amorphous In-Zn-O with In:Zn = 5:1, In atom (bonded to 5 O at 2.03 to 2.25 Å), defect-free, melt-quenched sample 3; HSE06 on r²SCAN geometries (remark: such values missed their lab check, which had only other elements; a learned potential made the glass); quadrupole coupling C_Q of ¹¹⁵In: 302 MHz
amorphous In-Ga-O with In:Ga = 2:1, In atom (bonded to 6 O and 1 H; to 6 O without the defect; 2.43 Å from the defect) at an O vacancy holding one H (charge -1; as H on metal; the missing O was bonded to 2 In and 1 Ga; nearest metals In at 1.6 Å, Ga at 1.8 Å, In at 2.2 Å, In at 3.5 Å and In at 3.5 Å); r²SCAN (remark: such values missed their lab check, which had only other elements; a learned potential made the glass; it may ionize in a larger cell; metals trap two of the electrons, and in HSE06 such forms are almost never as stable as charge +1; the sign means little, as η is near 1); quadrupole coupling C_Q of ¹¹⁵In: -245 MHz; field-gradient asymmetry η: 0.93